[HSE06 hybrid DFT] NbPt3Rh, (001)-oriented slab, film thickness ca. 8 Å, Miller indices {110} in the underlying tetragonal lattice, Ti substitution at the outermost Nb positions: computed band-gap energy = 0.0 eV
[r2SCAN meta-GGA] tetragonal CoFe4Ni2Pd (100) [I4mm], t_film = 7.2 Å: computed band-gap energy = 0.0 eV
[HSE12s] tetragonal CoFeGa (100) [I4mm], t_film = 5.7 Å: computed band-gap energy = 0.0 eV
[optB88-vdW] tetragonal In4MnRh5 [P4/mmm]: computed band-gap energy = 0.0 eV
[N12] hexagonal BiInN2Ti4 [P-6m2]: computed band-gap energy = 0.0 eV
[DFT-LDA] tetragonal Cu8Ge (110) [I4/mmm], t_film = 10.7 Å: computed band-gap energy = 0.0 eV
[DFT-LDA] Mg3CuAl3Ge2 [P-62m], (10-10) surface, 5.8 Å film: computed band-gap energy = 0.0 eV
[rVV10] cubic RuSeTe (001) [P213], t_film = 12.3 Å: computed band-gap energy = 0.6 eV